Simulation summary

compound & space group & case & functional & remark & result \\
\hline
Co2Cu2Al & R-3m & - & DFT-LDA & - & density of states within about 0.4 eV of the Fermi energy 0.958 states/eV per atom \\
CoPt3 & Pm-3m & (111) surface, 8.8 Å film & PBEsol+DMFT & - & largest persistent d-electron local moment in the paramagnet 1.862 μ_B; maximum equal-time d-shell moment 2.012 μ_B \\
rhombohedral Y$_3$In$_3$TiS$_8$ & R-3m & neutral Ti antisite on the In site (Ti$_\text{In}$), 30 atoms/cell & r2SCAN meta-GGA & - & average outward displacement of the defect's nearest neighbors -0.306 Å; largest host-atom relaxation distance 0.381 Å \\
monoclinic Sn$_2$AsSe$_2$ & C2/m & - & DFT-LDA & - & calculated band gap 0.00 eV \\
rhombohedral BaV$_3$O$_8$ & R-3 & N on the O site (N$_\text{O}$) (3-fold site), on 1 of 24 sublattice sites & HSE06 hybrid DFT & - & cell spin magnetic moment 2 μ_B; largest atomic spin magnetic moment 0.823 μ_B \\
monoclinic MnPd$_{10}$(001) surface & C2/m & 11.8-Å-thick slab & r2SCAN+rVV10 & - & vacuum work function 4.77 eV \\
monoclinic Te$_3$SeO$_8$ & C2 & - & HSE06 hybrid DFT & doubtful: it includes the strain energy of another functional's geometry & enthalpy of mixing ΔH$_{mix}$ from the P41212 end members TeO$_2$ and SeO$_2$ 0.479 meV/atom \\
tetragonal V$_5$RuFe$_4$ & P4/mmm & - & r2SCAN meta-GGA & doubtful; without LO-TO splitting & maximum zone-center phonon frequency (no LO-TO splitting) 297 cm^-1 \\